| crystal | space group | case | expt. | functional | remark | result |
|---|---|---|---|---|---|---|
| Lu3(PO4)F6 | C222 | - | - | r2SCAN+rVV10 | - | average volume per atom 13 Å³ per atom |
| RbBF4 | F-43m | - | - | PBE | - | density 2.34 g cm⁻³; energy above the convex hull of competing phases 75 meV per atom; cohesive energy 4.90 eV atom⁻¹ |
| ZrSBr | Pmmn | - | - | r²SCAN | - | total magnetic moment per atom 0.0 μB/atom |
| 2H-AgFeO2 | P6_3/mmc | - | - | r²SCAN | - | ΔHf -1.1 eV atom⁻¹ |
| Cs2ScIO6 | Fm-3m | - | - | r2SCAN+rVV10 | - | density 6.21 g cm⁻³; cohesive energy 4.09 eV atom⁻¹ |
| MnWO3F3 | P1 | - | - | r2SCAN+U | - | modulus of rigidity 40.9 GPa; E-modulus 85.5 GPa |
| RuReO4 | Pc | - | - | PBEsol | - | density 9.25 g cm⁻³; DOS at EF 0.45 per eV per atom |
| Fe2UO6 | P4_2/mnm | - | - | r2SCAN+U | - | total magnetic moment per atom 0.0 μB/atom |
| LiCo2Sb6 | R-3 | - | - | r²SCAN | - | density 7.38 g cm⁻³; energy above the convex hull of competing phases 113 meV per atom; cohesive energy 3.04 eV atom⁻¹; DOS at EF 0.26 per eV per atom |
| Fe2AsSe3 | C2/m | spin-unpolarized | - | r2SCAN+rVV10 | - | theoretical E_gap 0.3 eV |
| ScZrAs2 | R-3m | - | - | r²SCAN | - | ΔHf -1.5 eV atom⁻¹ |
| RbAcHgTe3 | Cmcm | - | - | r²SCAN | - | −ΔE_rxn for O2 uptake 6.61 eV per molecule; gravimetric O2 uptake in the first step 0.5 % |
| KBO2 | I-42d | - | - | r²SCAN | - | total magnetic moment per atom 0.0 μB/atom |
| Sr3Co2O5Cl2 | Ccce | - | - | r2SCAN+U | - | site magnetic moment (max.) 2.79 Bohr magnetons; net magnetization 0.00 T |
| Sr2CuSi3 | P6/mmm | - | - | r²SCAN | - | ΔHf -0.5 eV atom⁻¹ |
| SrMnGe3 | P6_3/mmc | - | - | PBE | - | ΔHf -0.3 eV atom⁻¹ |
| ordered Na0.5Li0.5Cl | P4_12_12 | - | - | r²SCAN | - | density 2.14 g cm⁻³; energy above the convex hull of competing phases 20 meV per atom; cohesive energy 3.38 eV atom⁻¹ |
| Na2AgLaO3 | P4/mmm | - | - | r2SCAN+rVV10 | - | total magnetic moment per atom 0.0 μB/atom |
| NH4I phase IV | - | - | NH4I (phase not stated): density 2.514 g/cm³ (298 K, cubic) | r²SCAN | - | density 2.98 g cm⁻³; energy above the convex hull of competing phases -86 meV per atom; cohesive energy 3.04 eV atom⁻¹ |
| RbKCa2P2 | P4/nmm | - | - | r2SCAN+rVV10 | - | ΔHf -1.0 eV atom⁻¹ |
| SrGe2 | P6_3/mmc | - | - | r²SCAN | - | ΔHf -0.5 eV atom⁻¹ |
| CsPdPO4 | I4/mcm | - | - | r2SCAN+rVV10 | - | ΔHf -1.9 eV atom⁻¹ |
| ThGeTe | Pnma | - | - | r²SCAN | the crystal is unstable | energy required to release solid Te 1.45 eV atom⁻¹ |
| SrHfTa2O8 | P2/c | - | - | HSE06 | - | theoretical E_gap 5.9 eV |